DFT results

Crystal; Symmetry; System; Theory; Remark; Result; lab value
HfSnO4; #65; ε_[010] = -1.5%, uniaxial; LDA; without LO-TO splitting; highest Γ-point phonon frequency 798 1/cm; -
PbTe; Pm-3m; -; PBE; -; "electronic density of states near the Fermi level (within about 0.2 eV) 0.603 states/eV per atom; average Fermi velocity 6.019 10⁵ m/s; energy relative to the rock-salt phase 229.0 meV per atom"; -
Ag5CuSn2; #6; ε_[001] = +0.5%, uniaxial; PBEsol; -; electronic density of states near the Fermi level (within about 0.2 eV) 0.262 states/eV per atom; -
Fe2WMoO8; #3; under biaxial strain of -0.8% in the (010) plane; PET-OMat-S (machine-learned potential); -; "strain-induced change in total energy 0.984 meV per atom; average in-plane normal stress (+ tensile, − compressive) -1.655 GPa"; -
NiVTe4; #11; ε_[010] = -2.4%, uniaxial; PBEsol; -; mean atomic volume 24 Å³/atom; -
YScIn2N4; #74; Imma ordering, 46% unlike pairs; PBEsol; -; ΔEf -0.9 eV/atom; -
Ti12Cd2TlSn; #187; -; MACE-MPA-0 (machine-learned potential); -; "modulus of rigidity (Hill average) 24.29 GPa; Hill Young's modulus EH 67.88 GPa; elastic modulus C11 142.6 GPa; elastic modulus C12 122.3 GPa; elastic modulus C13 66.07 GPa; elastic modulus C33 195.8 GPa"; -
Ag2In3; C2/m; -; r2SCAN; doubtful: the k-mesh, or the interpolation on it, may be too coarse; electronic density of states near the Fermi level (within about 0.2 eV) 0.335 states/eV per atom; -
Mg5ZnO6; #12; ε_[100] = -1.2%, uniaxial; PBEsol; -; mean atomic volume 9 Å³/atom; -
copper indium ditelluride; -; free-standing 2D crystal; PBE; -; ionization potential (IP) 4.7 eV; -
C54-titanium disilicide; -; ε_[001] = -1%, uniaxial; PBE; -; "electronic density of states near the Fermi level (within about 0.2 eV) 0.364 states/eV per atom; strain-induced change in total energy 1.782 meV per atom; σ (uniaxial, tension positive) -4.037 GPa"; -
Li3Al2; #166; (0001) in-plane biaxial strain of +3%, no out-of-plane cell relaxation; PBEsol; -; "average nearest-neighbor distance ⟨dNN⟩ 2.767 Å; longest Li bond length in the first coordination shell 3.286 Å"; -
SnGe; #186; ε_[0001] = +2.4%, uniaxial; r2SCAN; -; "electronic density of states near the Fermi level (within about 0.2 eV) 0.024 states/eV per atom; strain-induced change in total energy 5.907 meV per atom; σ (uniaxial, tension positive) 2.735 GPa"; -
delta′-niobium(III) nitride; #194; -; revPBE; -; "electronic density of states near the Fermi level (within about 0.2 eV) 0.203 states/eV per atom; average Fermi velocity 4.473 10⁵ m/s"; -
SnGe2O6; #21; -; PBEsol; -; ΔEf -1.5 eV/atom; -
Pt3NiSi4; Pm; +2% biaxial strain in the (010) plane, other dimensions held; PBE; -; "average nearest-neighbor distance ⟨dNN⟩ 2.412 Å; shortest Pt–neighbor distance in the first coordination shell 2.382 Å; longest Pt bond length in the first coordination shell 2.991 Å"; -
tungstia; #113; -; HSE06@PBE; -; calculated band gap 2.9 eV; WO3 (monoclinic, P21/c): band gap 2.8 eV
PbGeSi4N8; #6; -; PBE; -; "lowest q = 0 optical phonon frequency ν_opt (minus sign if imaginary) 56.45 1/cm; average ε∞ 5.565; n∞ (orientational average) 2.359"; -
In4AlAs5; R3m; +4.5% shear strain between [0001] and [1-100]; PET-OMAD-S+D3(BJ) (machine-learned potential); -; "strain-induced change in total energy 3.679 meV per atom; τ_shear 0.974 GPa"; -
HfPtS4; P2/m; +2% biaxial strain in the (100) plane, other dimensions held; GW (G0W0 from PBE); doubtful: the step to a band edge, which was taken from another method's bands, may not hold here; calculated band gap 1.4 eV; -
GeNi3Si4; #146; -; PBE; -; ΔEf 0.0 eV/atom; -
Ga5P4As; #160; -; GFN1-xTB (tight binding); -; mean atomic volume 23 Å³/atom; -
Sc5Al3N8; #10; Pm ordering, 46% unlike pairs; MACE-MPA-0 (machine-learned potential); -; mean atomic volume 10 Å³/atom; -
Co2Ni2CuPd; P3m1; +2% uniaxial strain along [0001]; MACE-MPA-0 (machine-learned potential); -; mean atomic volume 12 Å³/atom; -